DFT results

## NbRh4Al5 [P4/mmm], (110) surface, 4.2 Å film
DFT (r2SCAN) results
average distance from each atom to its closest neighbor: 2.527 Å
distance between the top and bottom atomic planes of the slab: 2.122 Å
shortest interatomic contact: 2.482 Å

## monoclinic Zr$_2$Ti$_3$NbN$_6$ [Pm, monoclinic], Va$_\text{Ti}^{0}$ (site 3 of 3), 24-atom cell, from the pure elements
hybrid DFT (HSE06) results
remark: doubtful: it includes the strain energy of another functional's geometry
formation energy E$_f$: 3.36 eV

## (100)-oriented orthorhombic Nb$_2$WTiO$_8$ surface [Cmmm, orthorhombic], 10.2 Å film
HSEsol results
electron work function: 4.02 eV

## orthorhombic BaScAuS$_3$ [Cmcm, orthorhombic], Ag$_\text{Au}$, 1 in 6
hybrid DFT (HSE06) results
calculated widest band gap in the vicinity of the Fermi level: 2.227 eV
calculated energy of the lowest unoccupied state relative to the highest occupied state: 2.227 eV

## HfCuAl2 [P4/mmm], neutral Cu vacancy, 32-atom cell
hybrid DFT (HSE06) results
DOS near E$_F$ (about ±0.4 eV): 0.288 states/eV per atom

## rhombohedral Cd$_5$HgTe$_6$ [R3, rhombohedral], Va$_\text{Cd}^{0}$ (site 2 of 3), 24-atom cell
r²SCAN+rVV10 results
remark: doubtful: the moment doesn't fit the electron count, so bands are partly filled on this k-mesh
net μ$_{spin}$ per cell: 1.179 Bohr magnetons
maximum local spin moment: 0.149 Bohr magnetons

## (11-20)-oriented rhombohedral BaSrSbI surface [R3m, rhombohedral], 4.9 Å film
DFT (LDA) results
EA: 1.70 eV

## trigonal Ti$_2$Pt$_3$S$_5$Se$_5$ [P3m1, trigonal]
r²SCAN+D3(BJ) results
lattice parameter a: 3.573 Å
lattice constant c: 27.67 Å